{"formula": "indium(III) bromide", "sg": "C2/m, monoclinic", "xc": "r2SCAN+rVV10", "remark": "without LO-TO splitting", "maximum zone-center phonon frequency (no LO-TO splitting) [cm^-1]": 206}
{"formula": "Ba4As2S", "sg": "I-42d, tetragonal", "xc": "HSE06 with spin–orbit coupling", "thermopower of the undoped material at 900 K assuming DOS-proportional scattering [μV K⁻¹]": -649}
{"formula": "Bi2WO4(TeO3)2", "sg": "C2/c, monoclinic", "case": "at a temperature of 300 K", "xc": "r2SCAN+rVV10", "median mean free path of heat-carrying phonons [nm]": 18, "median speed of heat-carrying phonons [km/s]": 1.9, "κ-weighted median phonon relaxation time [ps]": 9.9}
{"formula": "Ag2InBSe4", "sg": "I-4, tetragonal", "case": "at a temperature of 300 K", "xc": "r2SCAN", "cutoff frequency for 50% of the phonon heat transport [cm^-1]": 34, "cutoff frequency for 90% of the phonon heat transport [cm^-1]": 114}
{"formula": "SrAu2GeS4", "sg": "I222, orthorhombic", "xc": "r2SCAN", "remark": "signs depend on the cell's orientation", "second-harmonic generation coefficient d14 [pm/V]": -11.4}
{"formula": "Na3InCl6", "sg": "P-31c, trigonal", "xc": "r2SCAN and r2SCAN+rVV10", "static dielectric constant": 5}
{"formula": "ordered Mg0.5Cd0.5Te", "sg": "P-4m2, tetragonal", "case": "hole carriers", "xc": "HSE06 with spin–orbit coupling", "thermopower at 900 K for a doping level of 1e+18 cm⁻³ [μV K⁻¹]": 660, "thermopower at 900 K for a doping level of 1e+19 cm⁻³ [μV K⁻¹]": 463, "thermopower at 900 K for a doping level of 1e+20 cm⁻³ [μV K⁻¹]": 270, "thermopower at 900 K for a doping level of 1e+21 cm⁻³ [μV K⁻¹]": 112}
{"formula": "Th(AsO4)F", "sg": "C2/m, monoclinic", "xc": "r2SCAN", "phonon cut-off frequency ν_max [cm^-1]": 997, "frequency of the uppermost LO branch as q → 0 [cm^-1]": 997, "⟨ωph⟩ [cm^-1]": 352, "Debye characteristic temperature from the first moment of the phonon spectrum [K]": 676, "maximum phonon gap [cm^-1]": 207, "vibrational zero-point energy [meV atom⁻¹]": 65.5}
{"formula": "ScIn2F6", "sg": "P-1, triclinic", "xc": "r2SCAN", "remark": "has imaginary modes", "most negative phonon frequency [cm^-1]": -71}
{"formula": "PbFCl-type barium hydride chloride", "case": "at a temperature of 300 K", "xc": "r2SCAN", "κph ∥ a [W/(m K)]": 4.1, "κL along b [W/(m K)]": 4.1, "LTC along the c-axis [W/(m K)]": 2.5}
{"formula": "Mg3AsN", "sg": "P4/mbm, tetragonal", "case": "CB electrons", "xc": "r2SCAN with spin–orbit coupling", "peak thermoelectric power factor per relaxation time at 300 K [×10¹⁰ W/(m K² s)]": 12, "peak thermoelectric power factor per relaxation time at 600 K [×10¹⁰ W/(m K² s)]": 38, "peak thermoelectric power factor per relaxation time at 900 K [×10¹⁰ W/(m K² s)]": 74}
{"formula": "perovskite strontium hafnium sulfide", "sg": "Pnma, orthorhombic", "case": "at a temperature of 300 K", "xc": "r2SCAN", "κph ∥ a [W/(m K)]": 2.4, "κL along b [W/(m K)]": 2.3, "LTC along the c-axis [W/(m K)]": 1.9}
{"formula": "Y2MnSbO7", "sg": "Imma, orthorhombic", "xc": "r2SCAN+U and HSE06", "high-frequency relative permittivity": 4.24, "ionic dielectric constant": 13.7, "refractive index": 2.06, "n_max − n_min": 0.156, "reflectance in the transparent region below the gap": 0.120, "electronic polarizability αe [Å³ per formula unit]": 16.6}
{"formula": "MgCO3", "sg": "P321", "xc": "r2SCAN", "maximum longitudinal piezoelectric stress coefficient [C/m2]": 0.08, "maximum longitudinal piezoelectric strain coefficient [pC/N]": 0.5, "maximum shear piezoelectric charge constant [pC/N]": 1.0, "abs(dh) [pC/N]": 0.0, "largest longitudinal piezoelectric voltage constant [mV m/N]": 7.4, "highest thickness coupling coefficient k_t² [%]": 0.0}
{"formula": "AgZn2AlO4", "sg": "I-42m", "xc": "r2SCAN", "phonon contribution to the Helmholtz free energy (T = 50 K) [meV atom⁻¹]": 63, "phonon contribution to the Helmholtz free energy (T = 100 K) [meV atom⁻¹]": 60, "phonon contribution to the Helmholtz free energy (T = 200 K) [meV atom⁻¹]": 48, "phonon contribution to the Helmholtz free energy (T = 298 K) [meV atom⁻¹]": 28, "phonon contribution to the Helmholtz free energy (T = 600 K) [meV atom⁻¹]": -69, "phonon contribution to the Helmholtz free energy (T = 1000 K) [meV atom⁻¹]": -253}
{"formula": "HfZr2Ni4Sb4", "sg": "I-42m, tetragonal", "case": "at a temperature of 600 K", "xc": "r2SCAN", "cubic anharmonicity of the forces at classical thermal amplitudes as a percentage of the harmonic term": 18, "100 × τ_4ph⁻¹/τ_total⁻¹ for heat-carrying modes": 5, "percentage of lattice thermal conductivity from wave-like tunnelling": 6}
{"formula": "TbSF", "sg": "P4/nmm, tetragonal", "xc": "r2SCAN with spin–orbit coupling", "intrinsic conductivity per unit relaxation time (σ/τ) at T = 900 K [×10¹⁸ per Ω m s]": 0.00026}
{"formula": "Ca3VN3", "sg": "Cmcm", "xc": "r2SCAN", "Fröhlich coupling constant α for electrons": 1.45, "binding energy of the electron polaron [meV]": 75, "polaron effective mass m*p (electron) [m_0]": 1.3, "average energy of the polar longitudinal-optic modes [meV]": 51}
{"formula": "SnTaNbO6", "sg": "Cm", "case": "electrons", "xc": "HSE06 with spin–orbit coupling", "peak thermoelectric power factor per relaxation time at 300 K [×10¹⁰ W/(m K² s)]": 6.6, "peak thermoelectric power factor per relaxation time at 600 K [×10¹⁰ W/(m K² s)]": 16, "peak thermoelectric power factor per relaxation time at 900 K [×10¹⁰ W/(m K² s)]": 23}
{"formula": "NaLiNi(PO4)F", "sg": "P2_1/c, monoclinic", "case": "at a temperature of 600 K", "xc": "r2SCAN+U", "κL along a in a single 100 nm grain [W/(m K)]": 1.4, "phonon thermal conductivity in the b direction inside one 100 nm grain [W/(m K)]": 1.6, "c-axis lattice thermal conductivity of a single 100 nm grain [W/(m K)]": 1.6}
{"formula": "SrZn2O3", "sg": "Immm", "xc": "r2SCAN", "% change in a per 1% change in cell volume": 0.45, "axial strain εb (%) at a volume strain of 1%": 0.32, "% change in c per 1% change in cell volume": 0.22}
{"formula": "CaMnF5", "sg": "C2/c", "xc": "r2SCAN+U", "calculated lowest direct bandgap [eV]": 2.19}
{"formula": "PrTeCl", "sg": "P4/nmm", "xc": "r2SCAN and r2SCAN+rVV10", "highest polar LO phonon frequency [cm^-1]": 249}
{"formula": "CaSnS2", "sg": "P2_1/m, monoclinic", "xc": "HSE06 with spin–orbit coupling", "thermopower of the undoped material at 600 K assuming DOS-proportional scattering [μV K⁻¹]": -16, "thermopower of the undoped material at 900 K assuming DOS-proportional scattering [μV K⁻¹]": 66}